DFT results

compound & space group & case & functional & remark & result \\
\hline
zincblende boron nitride & - & Na at the B position, defects of charge -2 at 1 × 10²⁰ cm⁻³, no scattering by free electrons or holes & PBEsol (partly with r2SCAN force constants) + T-matrix and Boltzmann transport & the same calculation in r2SCAN missed its lab check on dopants that give free carriers; the defect's scattering is probably a little low & defect contribution to the mean phonon scattering rate at 3 THz 0.51 ns⁻¹; defect contribution to the mean phonon scattering rate at 4 THz 2.1 ns⁻¹; defect contribution to the mean phonon scattering rate at 6 THz 40 ns⁻¹; defect contribution to the mean phonon scattering rate at 8 THz 510 ns⁻¹; defect contribution to the mean phonon scattering rate at 12 THz 100 ns⁻¹; defect contribution to the mean phonon scattering rate at 16 THz 120 ns⁻¹ \\
AlSb & F-43m & vacancy on Sb's site, charge +3, no free-carrier scattering, 1e20 defects/cm³ & PBEsol (partly with r2SCAN force constants) + T-matrix and Boltzmann transport & the same calculation in r2SCAN missed its lab check on dopants that give free carriers; the defect's scattering is probably a little low; a lower structure may have been missed; this charge state may not be the stable one & defect contribution to the mean phonon scattering rate at 0.5 THz 1.0 ns⁻¹; defect contribution to the mean phonon scattering rate at 1 THz 21 ns⁻¹; defect contribution to the mean phonon scattering rate at 1.5 THz 160 ns⁻¹; defect contribution to the mean phonon scattering rate at 2 THz 120 ns⁻¹; defect contribution to the mean phonon scattering rate at 3 THz 100 ns⁻¹ \\
aluminum arsenide & - & B at the Al position, neutral point defects, number density 1·10²⁰ cm⁻³ & r2SCAN + T-matrix and Boltzmann transport & this method missed its lab check & defect contribution to the mean phonon scattering rate at 0.5 THz 0.0068 ns⁻¹; defect contribution to the mean phonon scattering rate at 1 THz 0.12 ns⁻¹; defect contribution to the mean phonon scattering rate at 1.5 THz 0.87 ns⁻¹; defect contribution to the mean phonon scattering rate at 2 THz 4.4 ns⁻¹; defect contribution to the mean phonon scattering rate at 3 THz 41 ns⁻¹; defect contribution to the mean phonon scattering rate at 4 THz 76 ns⁻¹ \\
c-indium oxide & - & Nb at the In position, In(C2) site, q = +2, without phonon-carrier scattering, n$_{def}$ = 1e20 cm⁻³ & PBEsol (partly with r2SCAN force constants) + T-matrix and Boltzmann transport & the same calculation in r2SCAN missed its lab check on dopants that give free carriers; the defect's scattering is probably a little low & defect contribution to the mean phonon scattering rate at 0.5 THz 0.027 ns⁻¹; defect contribution to the mean phonon scattering rate at 1 THz 0.42 ns⁻¹; defect contribution to the mean phonon scattering rate at 1.5 THz 2.1 ns⁻¹; defect contribution to the mean phonon scattering rate at 2 THz 7.7 ns⁻¹; defect contribution to the mean phonon scattering rate at 3 THz 49 ns⁻¹; defect contribution to the mean phonon scattering rate at 4 THz 58 ns⁻¹ \\
monoclinic hafnium oxide & P2$_{1}$/c, monoclinic & H interstitial, defects of charge -1 at 1 × 10²⁰ cm⁻³, no scattering by free electrons or holes & r2SCAN + T-matrix and Boltzmann transport & this method missed its lab check on dopants that give free carriers; the defect's scattering is probably a little low; the host's anharmonic force constants fit less well than usual & defect contribution to the mean phonon scattering rate at 1.5 THz 2.5 ns⁻¹; defect contribution to the mean phonon scattering rate at 2 THz 14 ns⁻¹; defect contribution to the mean phonon scattering rate at 3 THz 38 ns⁻¹; defect contribution to the mean phonon scattering rate at 4 THz 42 ns⁻¹; defect contribution to the mean phonon scattering rate at 6 THz 60 ns⁻¹; defect contribution to the mean phonon scattering rate at 8 THz 88 ns⁻¹ \\
indium phosphide & - & Gd at the In position, neutral point defects, number density 1·10²⁰ cm⁻³ & r2SCAN + T-matrix and Boltzmann transport & this method missed its lab check & defect contribution to the mean phonon scattering rate at 0.5 THz 0.14 ns⁻¹; defect contribution to the mean phonon scattering rate at 1 THz 4.3 ns⁻¹; defect contribution to the mean phonon scattering rate at 1.5 THz 97 ns⁻¹; defect contribution to the mean phonon scattering rate at 2 THz 49 ns⁻¹; defect contribution to the mean phonon scattering rate at 3 THz 21 ns⁻¹ \\
alpha-gallium oxide & R$\bar{3}$c, rhombohedral & Hf at the Ga position, defects of charge +1 at 1 × 10²⁰ cm⁻³, no scattering by free electrons or holes & HSE06 (partly with r2SCAN force constants) + T-matrix and Boltzmann transport & the same calculation in r2SCAN missed its lab check on dopants that give free carriers; the defect's scattering is probably a little low & defect contribution to the mean phonon scattering rate at 1.5 THz 1.2 ns⁻¹; defect contribution to the mean phonon scattering rate at 2 THz 5.9 ns⁻¹; defect contribution to the mean phonon scattering rate at 3 THz 140 ns⁻¹; defect contribution to the mean phonon scattering rate at 4 THz 80 ns⁻¹; defect contribution to the mean phonon scattering rate at 6 THz 57 ns⁻¹; defect contribution to the mean phonon scattering rate at 8 THz 100 ns⁻¹ \\
3C-SiC & F-43m & Sr on Si's site, charge +2, 2 unpaired electrons, no free-carrier scattering, 1e20 defects/cm³ & PBEsol (partly with r2SCAN force constants) + T-matrix and Boltzmann transport & the same calculation in r2SCAN missed its lab check on dopants that give free carriers; the defect's scattering is probably a little low; leaves out scattering by the defect's spin or reorientation; from a small supercell, whose images affect the defect strongly & defect contribution to the mean phonon scattering rate at 2 THz 140 ns⁻¹; defect contribution to the mean phonon scattering rate at 3 THz 480 ns⁻¹; defect contribution to the mean phonon scattering rate at 4 THz 64 ns⁻¹; defect contribution to the mean phonon scattering rate at 6 THz 64 ns⁻¹; defect contribution to the mean phonon scattering rate at 8 THz 150 ns⁻¹; defect contribution to the mean phonon scattering rate at 12 THz 120 ns⁻¹ \\
zinc-blende InAs & F-43m & B on As's site, charge -2, no free-carrier scattering, 1e20 defects/cm³ & HSE06 (partly with r2SCAN force constants) + T-matrix and Boltzmann transport & the same calculation in r2SCAN missed its lab check on dopants that give free carriers; the defect's scattering is probably a little low & defect contribution to the mean phonon scattering rate at 0.5 THz 0.033 ns⁻¹; defect contribution to the mean phonon scattering rate at 1 THz 0.77 ns⁻¹; defect contribution to the mean phonon scattering rate at 1.5 THz 14 ns⁻¹; defect contribution to the mean phonon scattering rate at 2 THz 63 ns⁻¹ \\
aluminum nitride & - & B interstitial, defects of charge +1 at 1 × 10²⁰ cm⁻³, no scattering by free electrons or holes & r2SCAN + T-matrix and Boltzmann transport & this method missed its lab check on dopants that give free carriers; the defect's scattering is probably a little low & defect contribution to the mean phonon scattering rate at 2 THz 0.58 ns⁻¹; defect contribution to the mean phonon scattering rate at 3 THz 3.9 ns⁻¹; defect contribution to the mean phonon scattering rate at 4 THz 22 ns⁻¹; defect contribution to the mean phonon scattering rate at 6 THz 240 ns⁻¹; defect contribution to the mean phonon scattering rate at 8 THz 130 ns⁻¹; defect contribution to the mean phonon scattering rate at 12 THz 130 ns⁻¹ \\
magnesium oxide & - & B interstitial, defects of charge +3 at 1 × 10²⁰ cm⁻³, no scattering by free electrons or holes & r2SCAN + T-matrix and Boltzmann transport & this method missed its lab check on dopants that give free carriers; the defect's scattering is probably a little low & defect contribution to the mean phonon scattering rate at 2 THz 7.1 ns⁻¹; defect contribution to the mean phonon scattering rate at 3 THz 37 ns⁻¹; defect contribution to the mean phonon scattering rate at 4 THz 110 ns⁻¹; defect contribution to the mean phonon scattering rate at 6 THz 240 ns⁻¹; defect contribution to the mean phonon scattering rate at 8 THz 230 ns⁻¹; defect contribution to the mean phonon scattering rate at 12 THz 290 ns⁻¹ \\
cubic boron arsenide & - & Ni at the B position, charge state -1, 2 unpaired electrons, free-carrier scattering neglected, defect concentration 1 × 10²⁰ cm⁻³ & PBEsol (partly with r2SCAN force constants) + T-matrix and Boltzmann transport & the same calculation in r2SCAN missed its lab check on dopants that give free carriers; leaves out scattering by the defect's spin or reorientation; from a small supercell, whose images affect the defect strongly; sensitive to a small gap between the defect's levels & defect contribution to the mean phonon scattering rate at 1.5 THz 56 ns⁻¹; defect contribution to the mean phonon scattering rate at 2 THz 530 ns⁻¹; defect contribution to the mean phonon scattering rate at 3 THz 63 ns⁻¹; defect contribution to the mean phonon scattering rate at 4 THz 120 ns⁻¹; defect contribution to the mean phonon scattering rate at 6 THz 66 ns⁻¹; defect contribution to the mean phonon scattering rate at 8 THz 54 ns⁻¹ \\
rutile tin dioxide & P4$_{2}$/mnm, tetragonal & Fe interstitial, charge state +3, 5 unpaired electrons, free-carrier scattering neglected, defect concentration 1 × 10²⁰ cm⁻³ & PBEsol (partly with r2SCAN force constants) + T-matrix and Boltzmann transport & the same calculation in r2SCAN missed its lab check on dopants that give free carriers; the defect's scattering is probably a little low; leaves out scattering by the defect's spin or reorientation; rough, as an atom is too loosely held to be harmonic & defect contribution to the mean phonon scattering rate at 1.5 THz 7.5 ns⁻¹; defect contribution to the mean phonon scattering rate at 2 THz 81 ns⁻¹; defect contribution to the mean phonon scattering rate at 3 THz 120 ns⁻¹; defect contribution to the mean phonon scattering rate at 4 THz 130 ns⁻¹; defect contribution to the mean phonon scattering rate at 6 THz 150 ns⁻¹; defect contribution to the mean phonon scattering rate at 8 THz 200 ns⁻¹ \\
indium gallium zinc oxide & R3m, rhombohedral & H interstitial, ordered cell, defect charge +1, defect density 1e20 cm⁻³, scattering by free carriers not included & HSE06 (partly with r2SCAN force constants) + T-matrix and Boltzmann transport & the same calculation in r2SCAN missed its lab check on dopants that give free carriers; the defect's scattering is probably a little low; the real, disordered material conducts heat much less well; rough, as an atom is too loosely held to be harmonic & defect contribution to the mean phonon scattering rate at 0.5 THz 0.074 ns⁻¹; defect contribution to the mean phonon scattering rate at 1 THz 1.2 ns⁻¹; defect contribution to the mean phonon scattering rate at 1.5 THz 8.9 ns⁻¹; defect contribution to the mean phonon scattering rate at 2 THz 43 ns⁻¹; defect contribution to the mean phonon scattering rate at 3 THz 71 ns⁻¹; defect contribution to the mean phonon scattering rate at 4 THz 64 ns⁻¹ \\
sapphire (alumina) & - & H at the O position, defects of charge +1 at 1 × 10²⁰ cm⁻³, no scattering by free electrons or holes & PBEsol (partly with r2SCAN force constants) + T-matrix and Boltzmann transport & the same calculation in r2SCAN missed its lab check on dopants that give free carriers; the defect's scattering is probably a little low & defect contribution to the mean phonon scattering rate at 2 THz 0.32 ns⁻¹; defect contribution to the mean phonon scattering rate at 3 THz 1.7 ns⁻¹; defect contribution to the mean phonon scattering rate at 4 THz 5.7 ns⁻¹; defect contribution to the mean phonon scattering rate at 6 THz 34 ns⁻¹; defect contribution to the mean phonon scattering rate at 8 THz 62 ns⁻¹; defect contribution to the mean phonon scattering rate at 12 THz 89 ns⁻¹ \\
zincblende Ge$_{0.5}$Si$_{0.5}$ & - & C at the Si position, ordered structure, neutral charge state, defect concentration 1×10²⁰ cm⁻³ & PBEsol (partly with r2SCAN force constants) + T-matrix and Boltzmann transport & the same calculation in r2SCAN missed its lab check; the real, disordered material conducts heat much less well & defect contribution to the mean phonon scattering rate at 0.5 THz 0.0022 ns⁻¹; defect contribution to the mean phonon scattering rate at 1 THz 0.048 ns⁻¹; defect contribution to the mean phonon scattering rate at 1.5 THz 0.38 ns⁻¹; defect contribution to the mean phonon scattering rate at 2 THz 2.9 ns⁻¹; defect contribution to the mean phonon scattering rate at 3 THz 62 ns⁻¹; defect contribution to the mean phonon scattering rate at 4 THz 73 ns⁻¹ \\
cubic diamond (carbon) & - & O at a substitutional site, 1 × 10²⁰ cm⁻³ defects in the +1 charge state, 1 unpaired electron each, excluding scattering by free carriers & r2SCAN + T-matrix and Boltzmann transport & this method missed its lab check on dopants that give free carriers; leaves out scattering by the defect's spin or reorientation & defect contribution to the mean phonon scattering rate at 4 THz 0.19 ns⁻¹; defect contribution to the mean phonon scattering rate at 6 THz 1.1 ns⁻¹; defect contribution to the mean phonon scattering rate at 8 THz 4.3 ns⁻¹; defect contribution to the mean phonon scattering rate at 12 THz 47 ns⁻¹; defect contribution to the mean phonon scattering rate at 16 THz 150 ns⁻¹; defect contribution to the mean phonon scattering rate at 24 THz 110 ns⁻¹ \\
gallium nitride & - & Al at the Ga position, neutral point defects, number density 1·10²⁰ cm⁻³ & PBEsol (partly with r2SCAN force constants) + T-matrix and Boltzmann transport & the same calculation in r2SCAN missed its lab check & defect contribution to the mean phonon scattering rate at 1 THz 0.019 ns⁻¹; defect contribution to the mean phonon scattering rate at 1.5 THz 0.095 ns⁻¹; defect contribution to the mean phonon scattering rate at 2 THz 0.30 ns⁻¹; defect contribution to the mean phonon scattering rate at 3 THz 1.6 ns⁻¹; defect contribution to the mean phonon scattering rate at 4 THz 6.1 ns⁻¹; defect contribution to the mean phonon scattering rate at 6 THz 42 ns⁻¹ \\
gallium arsenide & - & Na interstitial, defects of charge +1 at 1 × 10²⁰ cm⁻³, no scattering by free electrons or holes & HSE06 (partly with r2SCAN force constants) + T-matrix and Boltzmann transport & the same calculation in r2SCAN missed its lab check on dopants that give free carriers; the defect's scattering is probably a little low & defect contribution to the mean phonon scattering rate at 0.5 THz 0.0091 ns⁻¹; defect contribution to the mean phonon scattering rate at 1 THz 0.19 ns⁻¹; defect contribution to the mean phonon scattering rate at 1.5 THz 1.4 ns⁻¹; defect contribution to the mean phonon scattering rate at 2 THz 16 ns⁻¹; defect contribution to the mean phonon scattering rate at 3 THz 68 ns⁻¹; defect contribution to the mean phonon scattering rate at 4 THz 20 ns⁻¹ \\
zinc oxide & - & vacancy on O's site, defects of charge +2 at 1 × 10²⁰ cm⁻³, no scattering by free electrons or holes & HSE06 (partly with r2SCAN force constants) + T-matrix and Boltzmann transport & the same calculation in r2SCAN missed its lab check on dopants that give free carriers; the defect's scattering is probably a little low; a lower structure may have been missed; this charge state may not be the stable one & defect contribution to the mean phonon scattering rate at 1.5 THz 7.2 ns⁻¹; defect contribution to the mean phonon scattering rate at 2 THz 39 ns⁻¹; defect contribution to the mean phonon scattering rate at 3 THz 110 ns⁻¹; defect contribution to the mean phonon scattering rate at 4 THz 79 ns⁻¹ \\
silicon & - & Ta at a substitutional site, charge state -1, 2 unpaired electrons, free-carrier scattering neglected, defect concentration 1 × 10²⁰ cm⁻³ & PBEsol (partly with r2SCAN force constants) + T-matrix and Boltzmann transport & the same calculation in r2SCAN missed its lab check on dopants that give free carriers; leaves out scattering by the defect's spin or reorientation; from a small supercell, whose images affect the defect strongly & defect contribution to the mean phonon scattering rate at 1 THz 2.4 ns⁻¹; defect contribution to the mean phonon scattering rate at 1.5 THz 120 ns⁻¹; defect contribution to the mean phonon scattering rate at 2 THz 140 ns⁻¹; defect contribution to the mean phonon scattering rate at 3 THz 200 ns⁻¹; defect contribution to the mean phonon scattering rate at 4 THz 150 ns⁻¹; defect contribution to the mean phonon scattering rate at 6 THz 120 ns⁻¹ \\
zinc-blende BP & F-43m & vacancy on B's site, charge -3, no free-carrier scattering, 1e20 defects/cm³ & r2SCAN + T-matrix and Boltzmann transport & this method missed its lab check on dopants that give free carriers; a lower structure may have been missed; this charge state may not be the stable one & defect contribution to the mean phonon scattering rate at 1.5 THz 0.17 ns⁻¹; defect contribution to the mean phonon scattering rate at 2 THz 0.55 ns⁻¹; defect contribution to the mean phonon scattering rate at 3 THz 3.1 ns⁻¹; defect contribution to the mean phonon scattering rate at 4 THz 12 ns⁻¹; defect contribution to the mean phonon scattering rate at 6 THz 170 ns⁻¹; defect contribution to the mean phonon scattering rate at 8 THz 190 ns⁻¹ \\
zinc-blende GaP & F-43m & interstitial Si, charge +2, no free-carrier scattering, 1e20 defects/cm³ & r2SCAN + T-matrix and Boltzmann transport & this method missed its lab check on dopants that give free carriers; the defect's scattering is probably a little low & defect contribution to the mean phonon scattering rate at 0.5 THz 0.0045 ns⁻¹; defect contribution to the mean phonon scattering rate at 1 THz 0.088 ns⁻¹; defect contribution to the mean phonon scattering rate at 1.5 THz 0.75 ns⁻¹; defect contribution to the mean phonon scattering rate at 2 THz 5.4 ns⁻¹; defect contribution to the mean phonon scattering rate at 3 THz 75 ns⁻¹ \\